Task: estimate the HSE06@PBE result for La₂WO₆ (R-3).
Answer: theoretical VBM–CBM gap 4.85 eV

Task: estimate the PBE result for an atomically thin sheet of Ga₆TeSe₅ (remark: doubtful).
Answer: E_vac − E_CBM 3.75 eV

Task: estimate the HSE06 result for tetragonal scheelite BiVO₄(001) surface (thickness t = 11.8 Å).
Answer: theoretical smallest direct gap 3.491 eV

Task: estimate the HSE06 result for a neutral H interstitial in Mg3MnTe4 (P-4m2) (32-atom cell).
Answer: theoretical maximum gap around the Fermi energy 2.200 eV, theoretical energy gap between occupied and unoccupied states 2.200 eV, total spin magnetic moment of the cell 1 μB and largest local spin magnetic moment μ_spin 4.346 μB

Task: estimate the MS2 result for L10 NiFe (P4/mmm) (under +0.75% of biaxial strain in the (001) plane).
Answer: DOS within ~0.4 eV of EF 0.620 states/eV per atom, spin polarisation in the vicinity of the Fermi level -43.33 % and largest local spin magnetic moment μ_spin 2.736 μB
Experiment gives unstrained Fe0.5Ni0.5 (alloy, Fm-3m) an ordered moment of 2.6 μB (for Fe, neutron diffraction and magnetometry).

Task: estimate the revPBE result for the point defect V_Zn⁰ in Mg₂ZnO₃ (P-3m1) (24-atom supercell).
Answer: total spin magnetic moment of the cell 1.997 μB and largest local spin magnetic moment μ_spin 0.221 μB

Q: What does PBEsol give for the point defect V_Ge⁰ (site 1 of 2) in Si₂CGe (Pm) (32-atom supercell)?
A: The displacement d_max of the most displaced host atom is 0.541 angstrom.

Task: estimate the RPBE result for the point defect Sn_Se⁰ in SnCdSeTe (R3m) (28-atom supercell).
Answer: DOS within ~0.4 eV of EF 0.217 states/eV per atom

Q: What does PBEsol give for the (010) surface of AlBN2 (Cm) (6.8 Å film)?
A: The VBM depth below vacuum is 4.62 eV.

Task: estimate the PET-OMAD-S (machine-learned potential) result for Sc4AlN5 (Immm).
Answer: formation enthalpy -1.89 eV per atom

Task: estimate the LDA result for an atomically thin sheet of berndtite (SnS₂) (P-3m1) (5-layer slab).
Answer: CBM effective mass 0.37 m₀

Q: What does HSE06@PBE give for an atomically thin sheet of ε-GaTe (2-layer slab) (remark: doubtful)?
A: The VBM depth below vacuum is 5.07 eV.
Experimentally, GaTe (C2/m) has an ionisation energy of 4.95 eV.